DFT-r2SCAN predicts that CsPb (C2/c) has a volume of 51 Å3/atom.

DFT-r2SCAN gives potassium lutetium tetrafluoride (Cmcm) a ρ_calc of 4.36 g/cm3, a ΔE vs. competing phases of 75 meV/atom and an E_coh of 5.34 eV atom⁻¹. Measurements on KLuF4 (phase not stated) find a density of 5.2 g/cm³.

GW (G0W0@r²SCAN) gives Ra3Cd2O3S2 (R3m) (start: r²SCAN) a calculated VBM–CBM gap of 2.8 eV.

r²SCAN+U gives Rb2CoO3 (C2/m) a ρ_calc of 4.02 g/cm3 and a ΔE vs. competing phases of 44 meV/atom.

r²SCAN+U gives Li3CoF6 (C2/m) a volume of 10 Å3/atom.

DD-r²SCANH gives beryllium polyphosphate (P61) a lowest direct band-to-band transition energy minus band gap in DD-r2SCANH of 0.10 eV.

DFT-r2SCAN gives Sr2ZrSnO6 (P21/c) a volume of 14 Å3/atom.

DFT-PBE predicts that BiTeI (P3m1) has a ρ_calc of 5.98 g/cm3, a ΔE vs. competing phases of -28 meV/atom and an E_coh of 2.46 eV atom⁻¹. Experiment gives it a density of 6.91 g/cm³ (experimental density).